{"formula": "YGeTaO6", "sg": "P-31m", "xc": "DFT (PBEsol)", "formation energy [eV/atom]": -2.8}
{"formula": "intermetallic MgTiAg4", "sg": "Cmmm", "xc": "DFT (r2SCAN)", "V/N [Å^3/atom]": 17}
{"formula": "titanium manganese phosphide TiMn2P2", "sg": "I4/mmm", "xc": "DFT (PBEsol)", "DOS near EF (about ±0.2 eV) [states/eV per atom]": 0.981}
{"formula": "HfSnPt2Se8", "sg": "P2/m", "case": "+1.5% biaxial strain in the (001) plane", "xc": "r2SCAN+rVV10", "unit cell dimension a [Å]": 6.486, "b-axis lattice constant [Å]": 3.819, "unit cell dimension c [Å]": 11.67, "crystal density [g/cm3]": 7.575, "average nearest-neighbor distance [Å]": 2.569, "d_min(Sn–first shell) [Å]": 2.669}